{"compound": "monoclinic Hf₃ZrS₂Se₆", "space_group": "Pm", "system": "freestanding sheet, 1 layer", "method": "TPSS", "E_vac − E_CBM [eV]": 5.07}
{"compound": "Nb2RuPd5", "space_group": "Pbam", "system": "neutral Pd vacancy (site 2 of 3), 32-atom cell", "method": "rSCAN", "average DOS within approximately ±0.4 eV of the Fermi level [states/eV per atom]": 0.608}
{"compound": "orthorhombic Rh₆CuAl₅", "space_group": "Cmmm", "system": "(010) slab, 18.8 Å film", "method": "HSE06 hybrid DFT", "average DOS within approximately ±0.2 eV of the Fermi level [states/eV per atom]": 0.240}
{"compound": "hexagonal Ta₂RuAl₃", "space_group": "P6₃/mmc", "method": "DFT (PBEsol)", "remark": "without LO-TO splitting", "highest phonon wavenumber at q = 0 (without LO–TO splitting) [cm^-1]": 544}
{"compound": "tetragonal TaIr₄Al₅", "space_group": "P4/mmm", "system": "(101) slab, 8.7 Å film", "method": "SCAN+rVV10", "remark": "doubtful: it includes the strain energy of another functional's geometry", "specific surface energy [J/m2]": 3.30}
{"compound": "BaPtIn5", "space_group": "P4/mmm", "system": "neutral Pt-on-In antisite (3-fold site), 28-atom cell", "method": "HSE06 hybrid DFT", "average DOS within approximately ±0.4 eV of the Fermi level [states/eV per atom]": 0.347}
{"compound": "trigonal CrTiHfN₃", "space_group": "P3m1", "system": "(112̄0) slab, 4.6 Å film", "method": "HSE03", "remark": "not the ground state", "computed E_g [eV]": 0.00}
{"compound": "Cu2Al3", "space_group": "Fmmm", "method": "EAM (force field)", "cell volume per atom [Å³/atom]": 15.0}
{"compound": "monoclinic CoGeO₃", "system": "neutral Ge antisite on the Co site (site 2 of 2), 40-atom cell, from the pure elements", "method": "GAM", "remark": "doubtful: it includes the strain energy of another functional's geometry", "ΔE_f [eV]": -0.04}
{"compound": "SrPd5Bi2", "space_group": "Immm", "method": "DFT (PBEsol)", "cell volume per atom [Å³/atom]": 20.8}
{"compound": "SrNiAl2", "space_group": "R3m", "method": "vdW-DF3-opt1", "average DOS within approximately ±0.2 eV of the Fermi level [states/eV per atom]": 0.650, "average Fermi velocity [10⁵ m/s]": 4.093}
{"compound": "NbRu2Pt", "space_group": "P4/mmm", "system": "neutral Pt vacancy, 32-atom cell", "method": "r2SCAN+SOC", "average DOS within approximately ±0.4 eV of the Fermi level [states/eV per atom]": 0.768}
{"compound": "triclinic Cs₂ThH₂S₄", "space_group": "P1̄", "system": "(110) slab, 9.8 Å film", "method": "HSE12s", "computed direct band gap [eV]": 3.578}
{"compound": "trigonal ScPd₂In₂", "space_group": "P3̄m1", "system": "(0001) slab, 5.5 Å film", "method": "MS-PBEl", "E_vac − E_F [eV]": 4.22}
{"compound": "Zr2Pt2GaBi", "space_group": "I-42d", "system": "(110) surface, 8.9 Å film", "method": "HSEsol+SOC", "remark": "doubtful: the gap is so narrow that the bands may be crossed or inverted", "computed E_g [eV]": 0.12}
{"compound": "cubic MgIrRhAl", "space_group": "F4̄3m", "system": "(110) slab, 10.7 Å film", "method": "r2SCAN+SOC", "remark": "doubtful: it includes the strain energy of another functional's geometry", "specific surface energy [J/m2]": 2.13}
{"compound": "monoclinic BaLaNiBiO₆", "space_group": "Cm", "system": "neutral O vacancy (site 3 of 4), 30-atom cell", "method": "r2SCAN meta-GGA", "remark": "doubtful: the cells may be in different spin or electronic states, so their differences needn't come from the stated change", "net μ_spin per cell [μB]": 6}
{"compound": "monoclinic Pb₃Zn₂S₅", "space_group": "C2/m", "system": "(010) slab, 6.1 Å film", "method": "DFT (PBEsol)", "specific surface energy [J/m2]": 0.44}
{"compound": "rhombohedral V₂Mn₃Ru₃", "space_group": "R3m", "system": "neutral Mn vacancy (next to 3 Mn, 5 Ru and 6 V), 32-atom cell", "method": "r2SCAN+rVV10", "remark": "doubtful", "average DOS within approximately ±0.4 eV of the Fermi level [states/eV per atom]": 0.787, "near-E_F spin polarization [%]": 9.96, "net μ_spin per cell [μB]": 39.95, "largest on-site spin moment [μB]": 3.802}
{"compound": "tetragonal ZrTiO₄", "space_group": "I4₁md", "system": "(110) slab, 7.1 Å film", "method": "DFT (PBEsol)", "specific surface energy [J/m2]": 1.03}
{"compound": "cubic Hf₂FeCu", "space_group": "Fm3̄m", "system": "(110) slab, 4.5 Å film", "method": "HSE06 hybrid DFT", "average DOS within approximately ±0.2 eV of the Fermi level [states/eV per atom]": 0.642, "near-E_F spin polarization [%]": 36.31, "largest on-site spin moment [μB]": 2.322}
{"compound": "tetragonal Cs₃RbS₂", "space_group": "P4̄m2", "system": "Se-on-S substitution, 1 in 16", "method": "vdW-DF", "computed widest gap in the density of states around E_F [eV]": 1.798, "computed electronic gap between occupied and empty levels [eV]": 1.798}
{"compound": "tetragonal HfPd₂Ag", "space_group": "P4/mmm", "system": "neutral Ag vacancy, 32-atom cell", "method": "optB88-vdW", "average DOS within approximately ±0.4 eV of the Fermi level [states/eV per atom]": 0.374}
{"compound": "Sc2O2ClBr", "space_group": "Pmm2", "system": "sheet, 1 layer", "method": "r2SCAN+D3(BJ)-ATM", "remark": "doubtful", "E_vac − E_CBM [eV]": 3.94}